Within transition-state theory on optB88-vdW//r²SCAN+rVV10, pentakis(dimethylamido)tantalum adsorbed on a full inhibitor layer of bis(dimethylamino)dimethylsilane (bound by SiMe2(NMe2)2 + H* → SiC4H12N* + C2H7N; 2.1 per nm²), less one molecule per cell, on a-SiO₂ (4.1 OH/nm²) (1.45 nm² cell) (remark: not checked against measurements; one patch of a glass that a learned potential made; the reference layer relaxed to a lower form; the slab has a lower form; with estimated vibrations) is found to have a kB T² d ln k_des/dT for molecular desorption at 250 °C of 1.09 eV, a log10 k_des (k_des in s⁻¹) for desorption of the intact molecule at 150 °C of 6.6, a log10 k_des (k_des in s⁻¹) for desorption of the intact molecule at 250 °C of 9.1 and a log10 k_des (k_des in s⁻¹) for desorption of the intact molecule at 350 °C of 10.8.
HfI4 adsorbed on a full inhibitor layer of acetylacetone (enol) (bound by Hacac + NH2* → C5H7O2* + NH3; 3.4 per nm²), less one molecule per cell, on a-Si₃N₄ with an areal density of 4.3 per nm² for NH₂ and 4.3 per nm² for NH (1.16 nm² cell) was studied in transition-state theory on r²SCAN+rVV10 (remark: not checked against measurements; one patch of a glass that a learned potential made; the slab has a lower form; with estimated vibrations), where its kB T² d ln k_des/dT for molecular desorption at 250 °C equals 1.62 eV, its log10(A_des / s⁻¹) for molecular desorption at 250 °C equals 18.2, its log10 k_des (k_des in s⁻¹) for desorption of the intact molecule at 150 °C equals -1.1, its log10 k_des (k_des in s⁻¹) for desorption of the intact molecule at 250 °C equals 2.6 and its log10 k_des (k_des in s⁻¹) for desorption of the intact molecule at 350 °C equals 5.1.
HfCl4 adsorbed on a full inhibitor layer of trimethoxy(propyl)silane (bound by Si(nPr)(OMe)3 + H* → SiC5H13O2* + CH4O; 1.8 per nm²), less one molecule per cell, on TiN(111), with a full layer of O in the places of the next N, and H on one O in three (1.62 nm² cell) was studied in transition-state theory on r²SCAN+rVV10 (remark: not checked against measurements; with estimated vibrations), where its kB T² d ln k_des/dT for molecular desorption at 250 °C equals 1.65 eV, its log10(A_des / s⁻¹) for molecular desorption at 250 °C equals 18.7, its log10 k_des (k_des in s⁻¹) for desorption of the intact molecule at 150 °C equals -0.9, its log10 k_des (k_des in s⁻¹) for desorption of the intact molecule at 250 °C equals 2.8 and its log10 k_des (k_des in s⁻¹) for desorption of the intact molecule at 350 °C equals 5.4.
Within transition-state theory on rev-vdW-DF2//r²SCAN+rVV10, MoO2Cl2 adsorbed on a full inhibitor layer of (dimethylamino)trimethylsilane (bound by SiMe3(NMe2) → SiC5H14N* + ½ H2; 2.0 per nm²), less one molecule per cell, on bare W(110) surface (1.48 nm² cell) (remark: not checked against measurements; the adsorbed precursor has a lower state, perhaps behind a barrier; with estimated vibrations) is found to have a kB T² d ln k_des/dT for molecular desorption at 400 °C of 4.47 eV, a log10 k_des (k_des in s⁻¹) for desorption of the intact molecule at 250 °C of -25.1, a log10 k_des (k_des in s⁻¹) for desorption of the intact molecule at 400 °C of -15.5 and a log10 k_des (k_des in s⁻¹) for desorption of the intact molecule at 550 °C of -9.4.
(dimethylamino)trimethylsilane adsorbed on a-Al₂O₃ (7.2 OH/nm²) (1.11 nm² cell) was studied in transition-state theory on ωB97M-V//r²SCAN+rVV10 (remark: not checked against measurements; one patch of a glass that a learned potential made; the slab has a lower form), where its kB T² d ln k_des/dT for molecular desorption at 250 °C equals 1.14 eV, its log10 k_des (k_des in s⁻¹) for desorption of the intact molecule at 150 °C equals 6.4, its log10 k_des (k_des in s⁻¹) for desorption of the intact molecule at 250 °C equals 9.1, its log10 k_des (k_des in s⁻¹) for desorption of the intact molecule at 350 °C equals 10.8 and its log10 k_des (k_des in s⁻¹) for desorption of the intact molecule at 450 °C equals 12.1.
Within transition-state theory on rev-vdW-DF2//r²SCAN+rVV10, H2 adsorbed on a full inhibitor layer of aniline (bound by aniline → C6H6N* + ½ H2; 1.9 per nm²) on bare Ru(0001) (1.57 nm² cell) (remark: r2SCAN+rVV10 missed its lab check on layers' densities and losses) is found to have a kB T² d ln k_des/dT for molecular desorption at 250 °C of 0.33 eV, a log10 k_des (k_des in s⁻¹) for desorption of the intact molecule at 150 °C of 11.2, a log10 k_des (k_des in s⁻¹) for desorption of the intact molecule at 250 °C of 11.9, a log10 k_des (k_des in s⁻¹) for desorption of the intact molecule at 350 °C of 12.4 and a log10 k_des (k_des in s⁻¹) for desorption of the intact molecule at 450 °C of 12.8.
Within transition-state theory on rev-vdW-DF2//r²SCAN+rVV10, tetrakis(dimethylamido)hafnium adsorbed on a full inhibitor layer of butylamine (bound by BuNH2 + OH* → C4H10N* + H2O; 4.2 per nm²), less one molecule per cell, on a-HfO₂ (6.7 OH/nm²) (1.19 nm² cell) (remark: not checked against measurements; one patch of a glass that a learned potential made; the adsorbed precursor has a lower state, perhaps behind a barrier; with estimated vibrations) is found to have a kB T² d ln k_des/dT for molecular desorption at 250 °C of 0.64 eV, a log10 k_des (k_des in s⁻¹) for desorption of the intact molecule at 150 °C of 11.4 and a log10 k_des (k_des in s⁻¹) for desorption of the intact molecule at 250 °C of 12.9.
MoCl5 adsorbed on a full inhibitor layer of acetylacetone (enol) (bound by Hacac → C5H7O2* + ½ H2; 2.7 per nm²), less one molecule per cell, on bare Cu(111) (1.48 nm² cell) was studied in transition-state theory on optB88-vdW//r²SCAN+rVV10 (remark: not checked against measurements; with estimated vibrations), where its kB T² d ln k_des/dT for molecular desorption at 400 °C equals 3.12 eV, its log10 k_des (k_des in s⁻¹) for desorption of the intact molecule at 250 °C equals -12.4, its log10 k_des (k_des in s⁻¹) for desorption of the intact molecule at 400 °C equals -5.7 and its log10 k_des (k_des in s⁻¹) for desorption of the intact molecule at 550 °C equals -1.4.